First-principles data

Ag2CuAsTe4 in I-4 by r2SCAN+D3(BJ)-ATM+SOC -> density of states N(E) averaged over approximately E_F ± 0.2 eV 0.203 states/eV per atom
ScRuGe in P-62m by PBEsol -> density of states N(E) averaged over approximately E_F ± 0.2 eV 0.331 states/eV per atom
TiIrRuSn in I-4m2 by HISS -> density of states N(E) averaged over approximately E_F ± 0.2 eV 0.222 states/eV per atom, Fermi-surface average of v_F 7.811 10⁵ m/s
MgTi5 in P-6m2, at 5 GPa by r2SCAN -> density of states N(E) averaged over approximately E_F ± 0.2 eV 0.839 states/eV per atom